DFT results

We ran DFT (PBEsol) on tetragonal TiAg2Al (P4/mmm) and found that its net moment is 0.24 μB per atom.

We ran r²SCANh on trigonal RbCrVCl6 (P-31c) (biaxially strained by +1% in the (0001) plane) and found that its net moment is 0.67 μB per atom.

When La2NiO4 (I4/mmm) (+4.5% uniaxial strain along [001]) is calculated with r2SCAN meta-GGA (remark: not the ground state), the net moment is 0.27 μB per atom.

We ran r²SCAN-L on V2CrS4Se2 (P3m1) (+2.25% biaxial strain in the (0001) plane) and found that its net moment is 0.20 μB per atom.

We ran PBEsol+SOC on tetragonal VMn2Si (P4/mmm) (biaxially strained by -1.5% in the (001) plane) and found that its net moment is 0.17 μB per atom.

When tetragonal Ir5CoAl4 (P4/mmm) is calculated with SOGGA11, the net moment is 0.27 μB per atom.

We ran MS1 on Fe5Si (P4/mmm) and found that its net moment is 1.93 μB per atom.

We ran TPSS on triclinic ordered CdMnS0.5Se1.5 (P1) (under uniaxial strain of -1.2% in the [001] direction) and found that its net moment is 0.00 μB per atom.

We ran PBEsol+SOC on tetragonal CrAl3 (I4/mmm) and found that its net moment is 0.00 μB per atom.

We ran DFT (PBEsol) on orthorhombic CrCu5 (Cmmm) and found that its net moment is 0.61 μB per atom.

When trigonal TiCuAgF8 (P3m1) is calculated with r2SCAN meta-GGA, the net moment is 0.09 μB per atom.

We ran HSE06 hybrid DFT on TiRuO4 (C2/m) and found that its net moment is 0.33 μB per atom.